Simulation summary

With WC, we obtain for BaPtGaSn$_2$ intermetallic (I4mm) a formation energy per atom of -0.75 eV per atom.

With DFT-r2SCAN, we obtain for Bi$_2$TlO$_4$F (C2/m) a computed E$_g$ of 1.95 eV.

With PET-OMAD-S (machine-learned potential), we obtain for Ge$_4$SeTe$_3$ (P4/mmm) a G$_{Hill}$ of 30.80 GPa, a VRH-averaged elastic modulus E of 78.59 GPa, an elastic constant C$_{11}$ of 97.93 GPa, an elastic constant C$_{12}$ of 65.06 GPa, an elastic constant C$_{13}$ of 10.63 GPa and an elastic constant C$_{33}$ of 157.5 GPa.

Calculations on MoNb$_2$TaC$_4$ (molybdenum niobium tantalum carbide) (Pmm2) with DFT-PBEsol (remark: without LO-TO splitting) yield a highest optical phonon frequency at Γ of 682 cm⁻¹.